Crystal; Space group; System; Functional; Remark; Result
interstitial H in non-crystalline InGaZnO₄; -; hydroxyl O bridging Zn at 2.08 Å, Ga at 2.13 Å and In at 2.18 Å, 2.32 Å between H and the next-closest O, defect in the +1 state; r2SCAN meta-GGA; "a learned potential made the glass; this method's wavenumbers just missed their lab check"; "harmonic O-H stretch wavenumber 3626 cm-1; O-H bond length 0.974 Å; Bader charge of H 0.61 e"
amorphous 1:3:6 indium-gallium-zinc oxide; -; "Ga atom (neighbours O at 1.90, 1.93, 1.97, 2.00 and 2.13 Å; H at 1.78 Å; nearest metal Ga at 2.75 Å; 1.78 Å from the defect) at interstitial H (charge 0; as H on metal; nearest metals Ga at 1.8 Å, Ga at 2.5 Å, Zn at 2.7 Å, Zn at 3.1 Å and Zn at 3.3 Å)"; r2SCAN meta-GGA; "a learned potential made the glass; this form is never the stable one in HSE06"; "net s spin on the atom (in its PAW sphere) -0.015 electrons; net p spin on the atom (in its PAW sphere) -0.001 electrons; net d spin on the atom (in its PAW sphere) 0.033 electrons"
gas-phase dissociation Si(vinyl)3 → Si(vinyl)2 + C2H3; -; -; B2GP-PLYP-D3(BJ)//ωB97X-D3(BJ); not checked against measurements; bond dissociation energy at 0 K 2.95 eV
loss of one I atom from adsorbed SiH₂I to the Mo(110) surface, leaving SiH₂* and I*; -; -; rev-vdW-DF2; not checked against measurements; reaction energy (each species adsorbed separately) -1.48 eV
amorphous In-Ga-Zn oxide (In:Ga:Zn = 1:3:2); -; O atom (bonded to 2 Ga and 1 Zn at 1.83 to 1.98 Å), defect-free, quenched sample 1; LAK on r2SCAN geometries; "such values missed their lab check; a learned potential made the glass"; quadrupole coupling C_Q of ¹⁷O 5.09 MHz
polar AbA BcB configuration of parallel bilayer WSe₂; -; planes listed from the bottom, A/B/C for anions, doped via symmetric top and back gates, Fermi-Dirac smearing of 300 K, coordinates frozen, lower vacuum potential subtracted from upper, both extrapolated to halfway between the outermost atoms; rev-vdW-DF2 with spin-orbit coupling; the same calculation in r2SCAN+rVV10 missed its lab check; electrostatic potential step with 3×10¹³ electrons per cm² -19.5 mV
near-interface oxygen vacancy at SiO₂/4H-SiC(11̄00); -; at a depth of 3.2 Å in amorphous SiO₂ from interface 2, 2-fold coordinated by Si; HSE06 hybrid DFT; "one site in one model; a metastable level; not converged with the cell's size; this method missed its lab check"; "transition level above valence band of 4H-SiC (+2/+1) 0.72 eV; transition level below conduction band of 4H-SiC (+2/+1) 2.41 eV; transition level above valence band of amorphous SiO2 (+2/+1) 3.14 eV; transition level below conduction band of amorphous SiO2 (+2/+1) 4.34 eV"
rutile TiO₂ supercell (8 formula units) containing 1 oxygen vacancy and 2 Er substituting for Ti; -; Imm2 symmetry, lowest in energy of the configurations tested, relaxed at zero stress, axes as in ideal rutile (a ≤ b); r2SCAN+rVV10; not checked against measurements; "lattice constant a 4.723 Å; lattice constant b 4.723 Å; lattice constant c 3.127 Å; volume per formula unit 34.72 Å³; largest deviation of a cell angle from 90° 5.6 degrees"
unsupported 8-cation-layer (101) slab cleaved from ferroelectric o-HfO₂ (Pca21); -; top and bottom surfaces each with 3 adsorbed NH₃ per 36 Å² cell, polar direction c; r2SCAN+rVV10; "not checked against measurements; it may have no barrier to the lower form; only metastable"; spacing between cation layers 7 and 8 (counted from the polarization's positive face) 1.710 Å
dissociation of adsorbed CH₂CCH into adsorbed CH₂C and CH on Ni/Si-terminated NiSi(010) (lattice parameters b < a < c); -; -; RPBE//rev-vdW-DF2; -; activation barrier from the adsorbed reactant 1.66 eV
HfZrO4; Pc; Al on Hf's site next to Al on Zr's site, polar orthorhombic phase, Hf and Zr in alternate (001) planes, charge -2, atom: O with 1 Al at 1.88 Å, 1 Zr at 2.03 Å and 1 Hf at 2.15 Å, 1.9 Å from the defect; r2SCAN meta-GGA; -; "Bader charge of O (ground state) -1.38 e; change in the Bader charge of O (from the perfect crystal) -0.04 e"
addition reaction MoO₂Cl₂ + H₂ → Mo(OH)₂Cl₂ in the gas phase; -; -; PBE0-D3(BJ)//ωB97X-D3(BJ); not checked against measurements; reaction enthalpy at 298 K 3.8 kJ/mol
amorphous SiO₂ surface with an OH density of 4.1 nm⁻²; -; "reaction Ru(tmm)(CO)3 → Ru(tmm)(CO)2* + CO (Ru(tmm)(CO)3 = tricarbonyl(trimethylenemethane)ruthenium) at a full inhibitor layer of HCOOH (bound by HCOOH + OH* → CHO2* + H2O; 4.1 per nm²), supercell area 1.45 nm², p_gas = 10 Pa"; transition-state theory on HSE06-D3(BJ)//r2SCAN+rVV10; "not checked against measurements; one patch of a glass that a learned potential made; the separated products may be too high; the slab has a lower form; with estimated vibrations"; "Arrhenius activation energy of desorption of the gaseous product (250 °C) 0.26 eV; log10 of the rate constant of desorption of the gaseous product in s⁻¹ (250 °C) 12.6"
single gas-phase pair of neutral Zr and Tl atoms; -; most stable electronic state found, plus sign indicates excess positive charge on the Tl side; scalar-relativistic r2SCAN; -; "dipole moment (0.8 Å apart) -4.66 D; dipole moment (0.9 Å apart) -4.61 D; dipole moment (1 Å apart) -5.00 D; dipole moment (1.1 Å apart) -5.49 D; dipole moment (1.2 Å apart) -5.88 D; dipole moment (1.3 Å apart) -0.47 D"
isolated Rh adatom on Rh(111) with in-surface Cu at a concentration of 1/4 ML; -; -; RPBE; "the same calculation in r2SCAN+rVV10 missed its lab check on metal adatoms; the added element's arrangement is assumed"; adsorption energy from the free atom (negative if bound) -3.760 eV
loss of Br⁻ from SnCl₃Br on gas-phase electron attachment to leave neutral SnCl₃; -; -; CCSD(T)//ωB97X-D3(BJ); not checked against measurements; thermochemical threshold energy at 0 K -0.21 eV
adsorbed AlFI₂ on Al/Ir-terminated IrAl(110); -; -; optB88-vdW//rev-vdW-DF2; "the same calculation in rev-vdW-DF2 missed its lab check on binding energies; some starts fell apart, so it may be short-lived"; "harmonic free energy of adsorption at 10 Pa (200 °C) -1.73 eV; harmonic free energy of adsorption at 10 Pa (300 °C) -1.46 eV; harmonic free energy of adsorption at 10 Pa (400 °C) -1.20 eV"
O-vacancy defect near the interface of an amorphous HfO₂ film on amorphous Al₂O₃; -; 0.9 Å into the amorphous Al2O3 from interface 1, total charge 0, reaction: the O vacancy + H2 → 2 H on its cations; r2SCAN meta-GGA; "one path at one site in one model; the products have a lower arrangement; not checked against measurements"; "reverse barrier 1.24 eV; reaction energy (final less initial state) -1.10 eV"
O_i in a-Ga-Zn-O (Ga:Zn = 2:1); -; charge 0, as a peroxide ion, with O bonded to Ga at 1.89 Å, Zn at 2.22 Å, and O bonded to Ga at 1.86 Å, Zn at 2.05 Å; r2SCAN meta-GGA; a learned potential made the glass; "O-O bond length 1.492 Å; highest harmonic wavenumber of the defect's atoms, with the host held 881 cm-1; mean Bader charge of that O -0.70 e"
wurtzite GaN containing 33.3 at.% scandium relative to total cations; -; zero stress, single Ga₃₂Sc₁₆N₄₈ SQS, homogeneous polarization switching via the nonpolar h-BN-like phase; DFT (PBEsol); not checked against measurements; "switching barrier 181.5 meV per formula unit; energy of the reversed state relative to the start, with the dopants left in place 0.5 meV per formula unit"
Zr2Si; I4/mcm; interstitial C; RPBE + defect scattering theory; not checked against measurements; residual resistivity in the dilute limit (averaged over directions) 35.0 μΩ cm per at.%
rutile SnO₂(110), hydroxylated with 4.7 terminal OH/nm² and 4.7 bridging OH/nm²; -; "reaction O-GaMe2* + H2O → O-GaMe(OH)* + CH4 (co-reactant's ligand exchange; following O-H* + GaMe3 → O-GaMe2* + CH4; the grafted Ga is bonded to one O and one OH of the surface), lateral cell area of 1.29 nm²"; HSE06-D3(BJ)//r2SCAN+rVV10; "not checked against measurements; sensitive to the slab's thickness"; "adsorption energy before reaction (negative if bound) -0.78 eV; reaction energy (from the separated reactants to the separated products) -1.27 eV; reaction energy (from the separated reactants to the adsorbed products, before desorption) -1.47 eV; desorption energy of the gaseous product 0.20 eV"
Si(100)-(2×1) with the dangling bond of every dimer atom saturated by one F; -; reacted SiHMe3 (split into C3H9FSi (with F from the slab, with no bond to the surface) and H (on Si)), coverage 0.85 × 10¹⁴ cm⁻²; r2SCAN on r2SCAN+rVV10 geometries; other products may be lower; shift of the vacuum level by the adsorbate (relative to the adsorbate-free surface) -0.99 eV
Cu (111), bare; -; "reaction [CH2S]H* + RuO4 → [CH2S]ORuO2(OH)* at a full inhibitor layer of methanethiol (bound by MeSH → CH3S* + ½ H2; 6.1 per nm²), slab cell with a surface area of 1.48 nm²"; rev-vdW-DF2//r2SCAN+rVV10; "not checked against measurements; the adsorbed precursor is ionized, so this holds only at about one per cell"; activation barrier (from the adsorbed state) 1.06 eV
AlN (wurtzite); -; 0% biaxially strained (0001) film, concerted polarization flip through the flat-layered hexagonal structure; HSE06 on r2SCAN+rVV10 geometries; not checked against measurements; switching barrier 431.1 meV per formula unit
amorphous 5:1:6 indium-gallium-zinc oxide; -; "O atom (bonded to 1 In and 2 Zn; 3.20 Å from the defect) at interstitial H (charge -1; as a hydroxyl; nearest metals Zn at 2.4 Å, Ga at 2.5 Å, Zn at 2.6 Å, In at 2.8 Å and In at 3.0 Å)"; LAK on r2SCAN geometries; "such values missed their lab check; a learned potential made the glass; it may ionize in a larger cell; metals trap two of the electrons, and in HSE06 such forms are almost never as stable as charge +1"; quadrupole coupling C_Q of ¹⁷O 4.00 MHz
bare (0001)-oriented ruthenium surface; -; Al atom (bonded to 2 C and Cl, and to 3 Ru of the surface) of intact adsorbed AlMe2Cl, coverage 0.99 × 10¹⁴ cm⁻²; r2SCAN+rVV10; at best metastable, as a reacted form is lower; "bond length Al-C 2.00 Å; bond length Al-Cl 2.23 Å; shortest bond length Al-Ru (to the surface) 2.51 Å; longest bond length Al-Ru (to the surface) 2.62 Å; height above the adsorbate-free surface's top heavy atom 2.0 Å"
Ta(NH₃)F adsorbed on the N-terminated (101̄1) surface of ε-TaN; -; -; rev-vdW-DF2; -; "shortest bond from adsorbate Ta to surface N 2.01 Å; shortest bond from adsorbate Ta to surface Ta 2.88 Å; Ta-F bond length within the adsorbate 1.91 Å; Ta-N bond length within the adsorbate 2.32 Å; N-H bond length within the adsorbate 1.03 Å"
orthorhombic BaRh₃Pb₆; Cmcm, #63; r2SCAN-optimized geometry with lattice parameters c < a < b; PBEsol + Boltzmann transport with a constant relaxation time; "the same calculation in r2SCAN missed its lab check on Hall coefficients for a constant mean free path; the mean Hall coefficient's sign depends on the scattering that is assumed; so anisotropic that a polycrystal's value can lie far from the mean"; "ordinary weak-field Hall coefficient at 295 K (negative if electron-like) (field along a) 2.60 ×10⁻¹⁰ m³/C; ordinary weak-field Hall coefficient at 295 K (negative if electron-like) (field along b) 4.27 ×10⁻¹⁰ m³/C; ordinary weak-field Hall coefficient at 295 K (negative if electron-like) (field along c) 1.82 ×10⁻¹⁰ m³/C; ordinary weak-field Hall coefficient at 295 K (negative if electron-like) (averaged over directions) 2.90 ×10⁻¹⁰ m³/C"
cubic Ge; Fd3̄m, #227; Ge-site B impurity at the 90-degree Shockley partial dislocation, Burgers vector 1/6⟨112⟩, line along ⟨110⟩, glide plane (111), core structure: glide set, with the double-period reconstruction, one defect per 16.1 Å of line; r2SCAN meta-GGA; this method missed its lab check in Si; "binding energy to the dislocation (positive if they attract, Fermi level 0.02 eV above the valence band) 0.36 eV; binding energy to the dislocation (positive if they attract, Fermi level 0.24 eV above the valence band) 0.36 eV"
D019 ZrNi₃; -; -; r2SCAN + Boltzmann transport with electron-phonon scattering; this method missed its lab check; "phonon-limited resistivity at 295 K (along a) 24.4 μΩ cm; phonon-limited resistivity at 295 K (along c) 15.2 μΩ cm; phonon-limited resistivity at 295 K (from the conductivity's mean over directions) 20.3 μΩ cm; electron mean free path at 295 K, as ρλ over the phonon-limited resistivity 17.4 nm"
Pca2₁ HfO₂ with 6.25% Nb on cation sites and 3.12% N on anion sites; -; fully relaxed, single Hf₃₀Nb₂O₆₂N₂ SQS; r2SCAN+rVV10; not checked against measurements; "lattice constant a 5.232 Å; lattice constant b 5.009 Å; lattice constant c 5.043 Å"